Computed values

[HSE06 hybrid DFT] H interstitial near the nitrided SiO2/4H-SiC interface on the polar faces, 0.3 Å into the amorphous SiO2 from interface 2, the C face, (000-1), of 4H-SiC against nitrided SiO2, bonded to 1 N at charge +1, bonded to 1 C at charge -1 (remark: one site in one model; includes a wider rearrangement of the stack; its rebonding leaves an atom further out short of a bond; this method missed its lab check): defect level (+1/-1) above EV of 4H-SiC = 1.59 eV, +1/-1 defect level measured down from the conduction-band bottom of 4H-SiC = 1.54 eV, trap energy ET − EV for the +1/-1 transition, with respect to the a-SiO2 valence band = 3.86 eV, trap depth below the conduction band of amorphous SiO2, +1/-1 transition = 3.61 eV